When K3NaCr2O8 in P-3m1 (+1% uniaxial strain along [0001]) is calculated with SevenNet-0 (machine-learned potential), the E(ε) − E(0) is 0.234 meV per atom and the longitudinal stress in uniaxial tension (+) or compression (−) is 0.444 GPa.

We ran PBEsol on In2Ga2P3Sb in Amm2 (+3% biaxial strain in the (010) plane, other dimensions held) and found that its E(ε) − E(0) is 19.33 meV per atom and its mean biaxial stress (tension positive) is 3.999 GPa.

When Hg₂AsI in No. 160 (+0.8% biaxial strain parallel to (0001)) is calculated with PET-MAD-S 1.6 (machine-learned potential), the E(ε) − E(0) is 1.012 meV per atom and the mean biaxial stress (tension positive) is 0.604 GPa.

We ran rigid-ion Morse (force field) on SnSi₂O₆ in No. 5 (applied [001]–[010] shear of +1.8%) and found that its E(ε) − E(0) is 0.215 meV per atom and its shear stress is 0.262 GPa.

We ran PBEsol on beta-tridymite silicon(IV) oxide in No. 194 (-1.2% biaxial strain parallel to (0001)) and found that its E(ε) − E(0) is 4.655 meV per atom and its mean biaxial stress (tension positive) is -3.435 GPa.

When a two-dimensional (2D) nanosheet of Sc₂Ge₂Se₅ (under an in-plane biaxial strain of -1%) is calculated with PET-OMAD-S (machine-learned potential), the E(ε) − E(0) is 1.342 meV per atom and the mean normal membrane stress (tension positive) is -1.506 N/m.

When trigonal tellurium in No. 152 (-1% biaxial strain parallel to (101̄0)) is calculated with LDA, the E(ε) − E(0) is 1.413 meV per atom and the mean biaxial stress (tension positive) is -0.718 GPa.

When ordered Ge₀.₁₂₅Si₀.₈₇₅ in No. 25 (applied [100]–[010] shear of +3%) is calculated with PBEsol, the E(ε) − E(0) is 2.644 meV per atom and the shear stress is 1.387 GPa.